Crystal  Space group  System  Functional  Remark  Result
one Mo atom on free-standing pristine graphene, at 2% biaxial tension  -  -  rev-vdW-DF2 on r²SCAN+rVV10 geometries  the same calculation in r2SCAN+rVV10 missed its lab check  E_sheet + E_free atom − E_sheet+atom at the most stable site 0.44 eV; transition-state energy for penetration relative to the free atom 5.13 eV
aluminium  Fm-3m  interstitial-interstitial N–O complex, supercell size: 108 sites  r2SCAN meta-GGA  not checked against measurements; the interaction reaches far, so further shells and periodic images may matter  binding energy of the lowest-energy configuration found (positive = attractive) 0.374 eV
single Ag adatom on freestanding graphene with a trivacancy (V3)  -  -  rev-vdW-DF2 on r²SCAN+rVV10 geometries  the same calculation in r2SCAN+rVV10 missed its lab check  E_sheet + E_free atom − E_sheet+atom at the most stable site 2.89 eV; transition-state energy for penetration relative to the free atom -2.10 eV; energy of the lowest-energy site referenced to the adatom on the pristine sheet -2.72 eV; energy difference between the penetration transition state and an adatom on the pristine sheet, positive if the transition state is higher -1.94 eV
single Pd atom on freestanding monolayer 1H-MoSe2 with an O_Se substitutional defect in the upper face  -  -  RPBE on r²SCAN+rVV10 geometries  the same calculation in r2SCAN+rVV10 missed its lab check  E_sheet + E_free atom − E_sheet+atom at the most stable site 1.42 eV; transition-state energy for penetration relative to the free atom 2.00 eV; energy of the lowest-energy site referenced to the adatom on the pristine sheet -0.04 eV; energy difference between the penetration transition state and an adatom on the pristine sheet, positive if the transition state is higher 3.39 eV
single Co adatom on a free-standing pristine GaSe monolayer  -  -  rev-vdW-DF2 on r²SCAN+rVV10 geometries  the same calculation in r2SCAN+rVV10 missed its lab check  E_sheet + E_free atom − E_sheet+atom at the most stable site 3.81 eV; transition-state energy for penetration relative to the free atom -2.31 eV
lone Mn atom on a free-standing graphene membrane with a divacancy, 4 of its perimeter carbon atoms being replaced by O  -  -  r²SCAN+rVV10  this method missed its lab check  E_sheet + E_free atom − E_sheet+atom at the most stable site 1.15 eV; transition-state energy for penetration relative to the free atom -0.06 eV; energy at the most stable site relative to bulk Mn 2.30 eV; E_f of the penetration transition state (μ_Mn = bulk Mn) 3.39 eV; energy of the lowest-energy site referenced to the adatom on the pristine sheet -0.74 eV; energy difference between the penetration transition state and an adatom on the pristine sheet, positive if the transition state is higher 0.35 eV
Cr on free-standing 1L h-BN with a V_B under +2% biaxial strain (tensile)  -  -  HSE06+rVV10 on r²SCAN+rVV10 geometries  the same calculation in r2SCAN+rVV10 missed its lab check  E_sheet + E_free atom − E_sheet+atom at the most stable site 9.09 eV; transition-state energy for penetration relative to the free atom -7.96 eV
copper dialuminide  I4/mcm  N–N interstitial–interstitial complex, θ-phase supercell with 96 sites, d(N–N) = 4.94 Å, no host neighbors in common, N–Al CN = 4 for each N  RPBE on rescaled r²SCAN geometries  not checked against measurements; may not be converged with the k-mesh  pair binding energy (positive when binding is favorable) -0.010 eV
single In atom on S-deficient freestanding monolayer 1H-MoS2, two neighbouring S atoms removed from the top surface  -  -  r²SCAN+rVV10  this method missed its lab check  E_sheet + E_free atom − E_sheet+atom at the most stable site 2.63 eV; transition-state energy for penetration relative to the free atom 2.19 eV; energy at the most stable site relative to bulk In 0.01 eV; E_f of the penetration transition state (μ_In = bulk In) 4.83 eV; energy of the lowest-energy site referenced to the adatom on the pristine sheet -1.23 eV; energy difference between the penetration transition state and an adatom on the pristine sheet, positive if the transition state is higher 3.59 eV
single Sc atom on freestanding pristine monolayer 1H-WS2  -  -  RPBE on r²SCAN+rVV10 geometries  the same calculation in r2SCAN+rVV10 missed its lab check  E_sheet + E_free atom − E_sheet+atom at the most stable site 1.18 eV; transition-state energy for penetration relative to the free atom 3.17 eV
Sn adatom on a free-standing InSe monolayer containing a single top-layer Se vacancy  -  -  RPBE on r²SCAN+rVV10 geometries  the same calculation in r2SCAN+rVV10 missed its lab check  E_sheet + E_free atom − E_sheet+atom at the most stable site 1.71 eV; transition-state energy for penetration relative to the free atom 0.26 eV; energy of the lowest-energy site referenced to the adatom on the pristine sheet -0.79 eV; energy difference between the penetration transition state and an adatom on the pristine sheet, positive if the transition state is higher 1.18 eV
one Ga atom on defect-free freestanding single-layer 1T-PtS2  -  -  r²SCAN+rVV10  this method missed its lab check  E_sheet + E_free atom − E_sheet+atom at the most stable site 3.02 eV; transition-state energy for penetration relative to the free atom 0.60 eV; energy at the most stable site relative to bulk Ga 0.01 eV; E_f of the penetration transition state (μ_Ga = bulk Ga) 3.63 eV
isolated bismuth atom on a free-standing hexagonal BN monolayer with a quadruple vacancy, formed by removing one B atom and the three atoms bonded to it  -  -  RPBE on r²SCAN+rVV10 geometries  the same calculation in r2SCAN+rVV10 missed its lab check  E_sheet + E_free atom − E_sheet+atom at the most stable site 0.53 eV; transition-state energy for penetration relative to the free atom 2.93 eV; energy of the lowest-energy site referenced to the adatom on the pristine sheet -0.65 eV; energy difference between the penetration transition state and an adatom on the pristine sheet, positive if the transition state is higher 2.81 eV
single Cu atom on freestanding 1H-MoS2 monolayer with one S vacancy in the top S layer  -  -  RPBE on r²SCAN+rVV10 geometries  the same calculation in r2SCAN+rVV10 missed its lab check  E_sheet + E_free atom − E_sheet+atom at the most stable site 2.24 eV; transition-state energy for penetration relative to the free atom 3.01 eV; energy of the lowest-energy site referenced to the adatom on the pristine sheet -1.46 eV; energy difference between the penetration transition state and an adatom on the pristine sheet, positive if the transition state is higher 3.78 eV
single Fe atom on Se-deficient freestanding monolayer 1H-WSe2, two neighbouring Se atoms removed from the top surface  -  -  rev-vdW-DF2 on r²SCAN+rVV10 geometries  the same calculation in r2SCAN+rVV10 missed its lab check  E_sheet + E_free atom − E_sheet+atom at the most stable site 4.09 eV; transition-state energy for penetration relative to the free atom -1.59 eV; energy of the lowest-energy site referenced to the adatom on the pristine sheet -2.55 eV; energy difference between the penetration transition state and an adatom on the pristine sheet, positive if the transition state is higher -0.06 eV
lone Ti atom on a substrate-free h-BN monolayer having a single vacancy at an N site  -  -  r²SCAN+rVV10  this method missed its lab check; a lower state that displaces an atom of the sheet isn't counted  E_sheet + E_free atom − E_sheet+atom at the most stable site 2.79 eV; energy at the most stable site relative to bulk Ti 2.09 eV; energy of the lowest-energy site referenced to the adatom on the pristine sheet -1.95 eV